First-principles data

* reaction Ru(C2H5)Cp(CO)2* → Ru(C2H5)(CO)2* + (Cp)* on Ru(0001) precovered with 7.5 H per nm², surface cell area 1.59 nm²: RPBE//rev-vdW-DF2 (remark: DFT didn't follow the whole path; the clean surface's value is doubtful; it binds differently on the clean surface) change in transition-state energy from the clean surface, with both energies relative to the gas 0.31 eV
* reaction MoO2(acac)2* → MoO(acac)2* + O* on Mo(110) precovered with 3.4 C2H5 per nm², 1.75 nm² cell, acac: acetylacetonate: optB88-vdW//rev-vdW-DF2 (remark: the same calculation in rev-vdW-DF2 missed its lab check on clean surfaces' barriers; it binds differently on the clean surface) change in transition-state energy from the clean surface, with both energies relative to the gas 1.23 eV